DFT results

Calculations on a neutral vacancy on the gold sublattice (V_Au) in LaIrAuAl₅ (space group Imm2, no. 44) (calculated in a cell of 32 atoms) with DFT (r2SCAN) yield a mean outward relaxation of the nearest neighbours around the defect of -0.082 Å and a maximum host-atom displacement Δr_max of 0.250 Å.
With DFT (r2SCAN), we obtain for a neutral nickel-on-germanium antisite defect (Ni_Ge) in CaNiRuGe₂ (space group I4̄m2, no. 119) (calculated in a cell of 25 atoms) a mean outward relaxation of the nearest neighbours around the defect of -0.072 Å and a maximum host-atom displacement Δr_max of 0.122 Å.
Calculations on a neutral iron-on-zinc antisite defect (Fe_Zn) in FeNi₉Zn₂ (space group P4/mmm, no. 123) (calculated in a cell of 48 atoms) with DFT (r2SCAN) yield a mean outward relaxation of the nearest neighbours around the defect of -0.016 Å and a maximum host-atom displacement Δr_max of 0.021 Å.
Calculations on a neutral vacancy on the indium sublattice (V_In) in Mg₄In₂N (space group I4₁/amd, no. 141) (calculated in a cell of 28 atoms) with DFT (r2SCAN) yield a mean outward relaxation of the nearest neighbours around the defect of -0.013 Å and a maximum host-atom displacement Δr_max of 0.182 Å.